DFT results

We ran r2SCAN meta-GGA on DyRu₂Ge₂ (I4/mmm, #139) and found that its electrons per atom (filled shells, Ge 4p) is 2.8 and its band centre from the Fermi level (filled shells, Ge 4p) is -3.58 eV.

We ran r2SCAN+U on MnCr₂RuO₈ (Cmmm, #65) and found that its electrons per atom (filled shells, Mn 3d) is 4.8, its band centre from the Fermi level (filled shells, Mn 3d) is -4.75 eV, its electrons per atom (filled shells, Cr 3d) is 4.0, its band centre from the Fermi level (filled shells, Cr 3d) is -3.04 eV, its electrons per atom (filled shells, Ru 4d) is 5.7 and its band centre from the Fermi level (filled shells, Ru 4d) is -4.04 eV.

We ran r2SCAN meta-GGA on Ca2Ni4AlSi3 (P-4m2) and found that its electrons per atom (filled shells, Ni 3d) is 8.9, its band centre from the Fermi level (filled shells, Ni 3d) is -2.23 eV, its electrons per atom (filled shells, Al 3p) is 2.4, its band centre from the Fermi level (filled shells, Al 3p) is -3.51 eV, its electrons per atom (filled shells, Si 3p) is 3.3 and its band centre from the Fermi level (filled shells, Si 3p) is -3.34 eV.

We ran r2SCAN meta-GGA on SrFe₃Si₂ (P6₃/mmc, #194) and found that its electrons per atom (filled shells, Fe 3d) is 6.9, its band centre from the Fermi level (filled shells, Fe 3d) is -2.47 eV, its electrons per atom (filled shells, Si 3p) is 3.4 and its band centre from the Fermi level (filled shells, Si 3p) is -3.21 eV.

When LiZr₃In₄ (P4/mmm, #123) is calculated with r2SCAN meta-GGA, the electrons per atom (filled shells, Zr 4d) is 3.1, the band centre from the Fermi level (filled shells, Zr 4d) is -1.59 eV, the electrons per atom (filled shells, In 5s) is 1.1, the band centre from the Fermi level (filled shells, In 5s) is -6.05 eV, the electrons per atom (filled shells, In 5p) is 2.3 and the band centre from the Fermi level (filled shells, In 5p) is -2.74 eV.

We ran r2SCAN meta-GGA on La6Co2Sb (Immm) and found that its electrons per atom (filled shells, Sb 5s) is 1.5, its band centre from the Fermi level (filled shells, Sb 5s) is -9.36 eV, its electrons per atom (filled shells, Sb 5p) is 3.7 and its band centre from the Fermi level (filled shells, Sb 5p) is -2.70 eV.

When MnSO3·3H2O (P212121) is calculated with r2SCAN+U+rVV10, the electrons per atom (filled shells, O 2p) is 5.0 and the band centre from the valence band top (filled shells, O 2p) is -4.67 eV.

When C₃H₉Li₂NO₇S (P1̄, #2) is calculated with r2SCAN+rVV10, the electrons per atom (filled shells, H 1s) is 0.5, the band centre from the valence band top (filled shells, H 1s) is -5.50 eV, the electrons per atom (filled shells, S 3p) is 1.2 and the band centre from the valence band top (filled shells, S 3p) is -5.75 eV.

When BaNpO3 (Pm-3m) is calculated with r2SCAN+U, the electrons per atom (filled shells, Ba 5p) is 5.9, the band centre from the valence band top (filled shells, Ba 5p) is -13.41 eV, the electrons per atom (filled shells, Np 6d) is 1.5, the band centre from the valence band top (filled shells, Np 6d) is -4.24 eV, the electrons per atom (filled shells, Np 5f) is 3.8 and the band centre from the valence band top (filled shells, Np 5f) is -0.94 eV.

When YRh₆Ge₃Si (P6̄m2, #187) is calculated with r2SCAN meta-GGA, the electrons per atom (filled shells, Ge 4p) is 2.7, the band centre from the Fermi level (filled shells, Ge 4p) is -4.02 eV, the electrons per atom (filled shells, Si 3p) is 2.6 and the band centre from the Fermi level (filled shells, Si 3p) is -4.65 eV.

When Y₃In₂Al₂ (C2/m, #12) is calculated with r2SCAN meta-GGA, the electrons per atom (filled shells, Al 3p) is 2.2 and the band centre from the Fermi level (filled shells, Al 3p) is -2.68 eV.

We ran r2SCAN meta-GGA on Ra₂Pt₃O₈ (C2/m, #12) and found that its electrons per atom (filled shells, Pt 5d) is 7.7, its band centre from the valence band top (filled shells, Pt 5d) is -4.29 eV, its electrons per atom (filled shells, O 2p) is 5.0 and its band centre from the valence band top (filled shells, O 2p) is -4.15 eV.

When Sr₆PtAu₂ (P2₁/c, #14) is calculated with r2SCAN meta-GGA, the electrons per atom (filled shells, Pt 5d) is 9.6, the band centre from the Fermi level (filled shells, Pt 5d) is -3.11 eV, the electrons per atom (filled shells, Au 5d) is 9.9 and the band centre from the Fermi level (filled shells, Au 5d) is -4.62 eV.

When RhPdIn₂ (P4/mmm, #123) is calculated with r2SCAN meta-GGA, the electrons per atom (filled shells, In 5p) is 2.0 and the band centre from the Fermi level (filled shells, In 5p) is -4.12 eV.

When Na₂UMoO₆ (P2₁/c, #14) is calculated with r2SCAN+U, the electrons per atom (filled shells, U 6d) is 1.8, the band centre from the valence band top (filled shells, U 6d) is -4.96 eV, the electrons per atom (filled shells, U 5f) is 2.4, the band centre from the valence band top (filled shells, U 5f) is -3.57 eV, the electrons per atom (filled shells, Mo 4d) is 3.7 and the band centre from the valence band top (filled shells, Mo 4d) is -4.18 eV.

We ran r2SCAN+rVV10 on Eu₄OI₆ (P6₃mc, #186) and found that its electrons per atom (filled shells, Eu 5d) is 1.0, its band centre from the valence band top (filled shells, Eu 5d) is -4.48 eV, its electrons per atom (filled shells, Eu 4f) is 7.0, its band centre from the valence band top (filled shells, Eu 4f) is -0.20 eV, its electrons per atom (filled shells, O 2p) is 4.8 and its band centre from the valence band top (filled shells, O 2p) is -4.38 eV.